Computed values

## HgZn3Te3S (Cm)
PBEsol results
remark: doubtful: the gap is so narrow that the bands may be inverted
average electron effective mass: 0.06 m_0

## orthorhombic Ag2SiTe3 (Cmc21)
AM05 results
average electron effective mass: 0.08 m_0

## triclinic Bi7SbO12 (P1)
r²SCAN results
average electron effective mass: 0.58 m_0

## monoclinic MgPb2HgTe4 (Pm)
BLYP results
remark: doubtful
average electron effective mass: 0.17 m_0

## In2Sn2IBr5 (Cm)
PBEsol results
average electron effective mass: 0.50 m_0

## tetragonal BaCu2O4 (I41/a)
LDA results
remark: doubtful
average electron effective mass: 6.01 m_0

## tetragonal CsCa4P2As (P4/mmm)
r2SCAN+D3(BJ) results
average electron effective mass: 0.61 m_0

## KNaNb2O6 (R3m)
r²SCAN results
average electron effective mass: 0.78 m_0

## orthorhombic InGaAlP3 (Imm2)
PBEsol results
remark: doubtful
average electron effective mass: 0.17 m_0

## SnPbSi2O8 (P2/m)
r2SCAN+rVV10 results
average electron effective mass: 0.28 m_0

## cubic BaSrY4O8 (F-43m)
r²SCAN results
average electron effective mass: 0.47 m_0

## tetragonal Fr2MoOI5 (I4mm)
PBEsol results
remark: not the ground state; doubtful: the gap is so narrow that the bands may be inverted
average electron effective mass: 0.82 m_0

## tetragonal Li2SiN2 (I4/mmm), keeping the Li2CN2 lattice
AM05 results
average electron effective mass: 0.31 m_0

## hexagonal Ag2AlGaO4 (P-6m2), 2:2 superlattice
PBEsol results
average electron effective mass: 0.45 m_0

## monoclinic Cs3RbK2Au3Cl3 (Cm)
r²SCAN results
average electron effective mass: 0.46 m_0

## rhombohedral Pb7Se6Te (R3m)
HSE06 results
average electron effective mass: 0.43 m_0

## monoclinic CsAgCdO2 (C2/m)
N12 results
remark: doubtful: the gap is so narrow that the bands may be inverted
average electron effective mass: 0.29 m_0

## RbTaAs2 (I-42d)
rSCAN results
average electron effective mass: 0.52 m_0

## cubic HfMnCoGe (F-43m)
r²SCAN results
average electron effective mass: 1.65 m_0

## orthorhombic Cd2PtO4 (Pbam)
PBEsol results
average electron effective mass: 0.26 m_0

## rhombohedral Ti2Hf5C7 (R3m)
PBEsol results
average electron effective mass: 0.41 m_0

## triclinic GaAlTeSSe (P1)
r2SCAN+D3(BJ) results
average electron effective mass: 0.33 m_0

## Cd2Zr3O8 (C2/m)
r²SCAN results
average electron effective mass: 0.49 m_0

## trigonal CsRbLiAlH6 (P3m1)
WC results
average electron effective mass: 0.44 m_0

## rhombohedral In4Al3As2P5 (R3m)
vdW-DF results
average electron effective mass: 0.10 m_0

## triclinic Cu2ZnGeTe2Se2 (P1)
HSE06 results
remark: doubtful
average electron effective mass: 0.11 m_0

## cubic Zn4SnSiO8 (F-43m)
HSE06 results
average electron effective mass: 0.28 m_0

## trigonal Be3Zn3SeTe5 (P3m1)
PBEsol results
average electron effective mass: 0.18 m_0

## LuGa2AlO6 (R-3)
LDA results
average electron effective mass: 0.35 m_0

## InGa3Al2P6 (Pmm2)
WC results
remark: doubtful
average electron effective mass: 0.19 m_0

## GaAlB2N4 (R3m)
M11-L results
average electron effective mass: 0.46 m_0

## orthorhombic CsRbO2 (Imm2)
MS-PBEl results
average electron effective mass: 0.66 m_0